ZnSiPAs (Cc) / HSE06 / calculated band-gap energy: 1.82 eV